DFT results

Formula; Symmetry; Case; Functional; CBM depth below vacuum [eV]
Al1 Ga1 In1 N3; No. 8; (010) surface, 14.7 Å thick layer; LDA; 4.14
monoclinic Ba2BiTaO6; -; (010) surface, 6.0 Å thick layer; PBEsol; 2.37
As1 B1 In1 P1; No. 156; (11-20) surface, 5.6 Å thick layer; revPBE; 4.65
Pt1 Si1 Zr1; No. 216; (110) surface, 10.7 Å thick layer; rev-vdW-DF2; 3.97